DFT results

compound, symmetry, case, theory, surface energy σ [J/m^2]
WTc3 intermetallic, P63/mmc, (0001) facet, r²SCAN, 2.41
Ti6Co8Be15, Fm-3m, (311) surface, r²SCAN, 2.59